crystal  space group  observed  theory  result
ZrBr4  P2/c  ZrBr4 (cubic, Pa-3): formation enthalpy = -759 kJ/mol  r2SCAN+rVV10  formation energy per atom -1.58 eV atom⁻¹
TaHfCAs  P-3m1  -  r2SCAN  bare Drude plasma energy 3.21 eV; smallest principal Drude plasma energy ħω_p 3.16 eV; lowest bulk plasmon energy 21.07 eV; −Re(ε)/Im(ε) at a wavelength of 633 nm 0.02; solar absorptance α_s (opaque) 45 %; visible light transmittance of a 10 nm film 29 %
CoMn  Cm  -  r2SCAN  mean Bader charge on manganese atoms 0.34 e; mean Bader charge on cobalt atoms -0.34 e
PtNi2Ta  Cmcm  -  r2SCAN  bare Drude plasma energy 3.37 eV; smallest principal Drude plasma energy ħω_p 2.89 eV; lowest bulk plasmon energy 15.18 eV; solar absorptance α_s (opaque) 41 %; visible light transmittance of a 10 nm film 13 %; hyperbolic bandwidth 0.00 eV
Zn3(AsO4)2  C2/c  -  r2SCAN  Pugh's ductility index (B/G) 1.38; v_l 3.22 km/s; shear wave velocity 1.95 km/s; mean sound speed 2.16 km/s; Θ_D 271 K; κ_min 0.70 W m-1 K-1
GaZn5Cu  C2/c  -  r2SCAN  partial DOS of Cu 3d states at E_F per eV and Cu atom 0.051; partial DOS of Zn 3d states at E_F per eV and Zn atom 0.006; partial DOS of Ga 4s states at E_F per eV and Ga atom 0.063; partial DOS of Ga 4p states at E_F per eV and Ga atom 0.30
CaSr2BaS4  P2/m  -  r2SCAN+rVV10  average atomic basin volume of barium from Bader analysis 25.6 Å3; average atomic basin volume of strontium from Bader analysis 19.0 Å3; average atomic basin volume of calcium from Bader analysis 14.6 Å3; average atomic basin volume of sulfur from Bader analysis 35.6 Å3
AlZnIrZr  F-43m  -  r2SCAN  Al 3p PDOS per atom integrated over occupied states 2.7; normalized first moment of the occupied Al 3p projected density of states about the VBM -3.56 eV